## aqueous reaction in which F⁻ breaks the Ge-Ge bond of the Ge model cluster Ge(GeH3)3-GeH3, direct reaction in 1 M etchant without forming an adduct, 3 extra explicit solvent waters
ωB97M-V/SMD//B3LYP-D4 results
remark: this method missed its lab check; the change with temperature is unreliable; ωB97M-V's barriers for Ge and SiGe are far above those from measured etch rates
Gibbs energy barrier at 80 °C (largest rise from the reactants or any minimum reached first): 180.0 kJ/mol
log10 of the Eyring rate per bond in s⁻¹ (80 °C, 1 mol/L of etchant): -13.8

## gas-phase dissociative ionization e⁻ + Nb(O)Me3 → NbMe3 + O⁺ + 2 e⁻
r²SCAN-D4//ωB97X-D3(BJ) results
remark: not checked against measurements
thermochemical threshold energy at 0 K: 21.85 eV

## dissociation of adsorbed HCN into adsorbed CH and N on Rh(111)
harmonic transition-state theory on optB88-vdW//rev-vdW-DF2 results
remark: the same calculation in rev-vdW-DF2 missed its lab check on barriers
log10 of the forward rate constant in s⁻¹ (200 °C): 3.3
log10 of the forward rate constant in s⁻¹ (300 °C): 4.9
log10 of the forward rate constant in s⁻¹ (400 °C): 6.1
log10 of the backward rate constant in s⁻¹ (300 °C, per site at unit coverages): -0.7
log10 of the reaction probability per collision from the gas (300 °C): -0.2

## neutral Ti atom interacting with a neutral Ga atom in vacuum, lowest state found, referenced to the free atoms
scalar-relativistic CCSD(T) results
remark: not checked against measurements
interaction energy (1.2 Å apart): 40.75 eV
interaction energy (1.3 Å apart): 26.71 eV
interaction energy (1.4 Å apart): 17.73 eV
interaction energy (1.5 Å apart): 11.62 eV
interaction energy (1.6 Å apart): 7.536 eV
interaction energy (1.8 Å apart): 2.942 eV

## a-Al2O3 between two TiN(001) contacts, O atom (bonded to 3 Al at 1.75 to 1.90 Å; 5.4 Å into the amorphous Al2O3 from the electrode's outer plane) in a stack
r2SCAN results
remark: one small model of the interface; the stack has a lower, rebuilt form
Bader charge of O (ground state): -1.73 e

## Br_Te in free-standing monolayer 2H-MoTe2
r²SCAN+rVV10 results
remark: not checked against measurements
formation energy when neutral (from solid Br and solid Te): 0.64 eV

## amorphous In-Ga oxide (In:Ga = 1:2), Ga atom (with a share of the trapped electrons; neighbours O at 1.87, 1.88 and 1.92 Å; nearest metal In at 2.54 Å; 1.44 Å from the defect) at an O vacancy (charge 0; the missing O was bonded to 1 In and 2 Ga; nearest metals Ga at 1.4 Å, Ga at 2.0 Å, In at 2.1 Å, Ga at 3.4 Å and Ga at 3.4 Å)
r2SCAN results
remark: a learned potential made the glass
gain of s electrons in the atom's sphere (relative to the same atom without the defect): 0.09

## amorphous In-Ga-Zn oxide (In:Ga:Zn = 2:1:1), In atom (bonded to 6 O at 2.08 to 2.64 Å), defect-free, quenched sample 4
r²SCAN with semicore states results
remark: such values missed their lab check, which had only other elements; a learned potential made the glass
quadrupole coupling C_Q of ¹¹⁵In: -257 MHz

## amorphous oxide of Ga and Zn in the atomic ratio 1:5, O atom (bonded to 2 Ga and 1 Zn; 3.15 Å from the defect) at an O vacancy holding one H (charge -1; as H on metal; the missing O was bonded to 1 Ga and 3 Zn; nearest metals Zn at 1.4 Å, Zn at 1.9 Å, Zn at 2.0 Å, Ga at 2.3 Å and Zn at 3.3 Å)
HSE06 on r²SCAN geometries results
remark: such values missed their lab check; a learned potential made the glass; it may ionize in a larger cell; metals trap two of the electrons, and in HSE06 such forms are almost never as stable as charge +1
quadrupole coupling C_Q of ¹⁷O: 4.30 MHz

## a-SiO2, surface OH number density = 4.1 per nm², etch step (*O)3Si(OH) + HF(g) + HF(g) → (*O)2SiF(OH) + *OH + HF(g) (HF breaking the Si-O back bond, with a second HF as the proton's relay), Si site with initial Si–O bond lengths of 1.59, 1.61, 1.64 and 1.65 Å, cell area 1.45 nm²
RPBE//r²SCAN+rVV10 results
remark: r2SCAN+rVV10 missed its lab check on barriers; one patch of a glass that a learned potential made; one site of one small amorphous model; the saddle covers only part of the step; the surface is metastable, as it has a lower form
activation barrier (from the adsorbed state): 1.39 eV
transition-state energy (relative to the separated reactants): 0.63 eV
reverse barrier (from the adsorbed products): 0.38 eV

## (2×1)-reconstructed Si0.5Ge0.5(100) surface with each dimer atom terminated by one hydrogen atom, etch step (*Ge)2(*GeH)SiH + F2(g) → (*Ge)(*GeH)SiHF + *GeF (F2 breaking the Si-Ge back bond), fourfold-coordinated Si, initially 1.49 Å from H and 2.38/2.39/2.45 Å from its Ge neighbors, 2.39 Å bond dissociates, 1.22 nm² simulation cell
r²SCAN+rVV10 results
remark: one random arrangement of the alloy
zero-point correction to the reaction energy (from the separated reactants to the product): 0.06 eV

## bare anatase TiO2(101), recoil ejection of O from the surface, T = 0 K, cell area A = 1.16 nm², outward recoil ⊥ surface, O bound to 3 substrate Ti atoms, height −0.64 Å relative to the topmost atom
HSE06 on r²SCAN geometries results
remark: not checked against measurements
frozen-atom removal energy (to take neutral O far away with every atom frozen): 8.51 eV